First-principles data

ωB97M-V//ωB97X-D3(BJ) gives the gas-phase dissociation Me2S⁺ → CH3SCH2 + H⁺ (parent molecule: dimethyl sulfide) (remark: not checked against measurements) a dissociation energy at 0 K of 8.83 eV. ωB97M-V//ωB97X-D3(BJ) gives the gas-phase dissociation O2CH⁺ (rearranged) → HCO⁺ + O (parent molecule: the neutral radical of the formato ligand) (remark: not checked against measurements) a dissociation energy at 0 K of 5.02 eV. ωB97M-V//ωB97X-D3(BJ) gives the gas-phase dissociation GeCl2(PMe3)⁻ → GeCl(PMe3) + Cl⁻ (remark: not checked against measurements) a dissociation energy at 0 K of 1.03 eV. ωB97M-V//ωB97X-D3(BJ) gives the gas-phase dissociation MoS2⁺ → MoS⁺ + S (remark: not checked against measurements) a dissociation energy at 0 K of 3.72 eV. ωB97M-V//ωB97X-D3(BJ) predicts that the gas-phase dissociation Ta(O)H(OiPr)2⁻ → TaO(OiPr)2 + H⁻ (remark: not checked against measurements; the ion is at best metastable; a dipole-bound anion wouldn't show in this basis) has a dissociation energy at 0 K of 2.72 eV. ωB97M-V//ωB97X-D3(BJ) predicts that the gas-phase dissociation InCl2(OEt)⁻ → InCl2⁻ + OEt (remark: not checked against measurements; a structure keeps a stray imaginary mode) has a dissociation energy at 0 K of 1.66 eV. ωB97M-V//ωB97X-D3(BJ) gives the gas-phase dissociation ZrCl(NMe2)⁺ → ZrCl⁺ + NMe2 (remark: not checked against measurements) a dissociation energy at 0 K of 4.36 eV. ωB97M-V//ωB97X-D3(BJ) gives the gas-phase dissociation AlF3(SMe2)⁺ (in loosely held pieces) → AlF2(SMe2)⁺ + F (remark: not checked against measurements) a dissociation energy at 0 K of 3.54 eV. ωB97M-V//ωB97X-D3(BJ) predicts that the gas-phase dissociation SiEt2⁻ → SiEt⁻ + C2H5 (remark: not checked against measurements) has a dissociation energy at 0 K of 2.70 eV. ωB97M-V//ωB97X-D3(BJ) predicts that the gas-phase reaction SnFBr₃⁻ → SnFBr₂⁻ + Br (remark: not checked against measurements) has a dissociation energy at 0 K of 1.48 eV. ωB97M-V//ωB97X-D3(BJ) gives bond cleavage in isolated Hf(NCO)₃⁻ giving Hf(NCO)₂ + NCO⁻ (remark: not checked against measurements) a dissociation energy at 0 K of 3.16 eV. ωB97M-V//ωB97X-D3(BJ) predicts that the gas-phase dissociation TiCp2Me⁻ → TiCp2 + CH3⁻ (remark: not checked against measurements) has a dissociation energy at 0 K of 2.40 eV.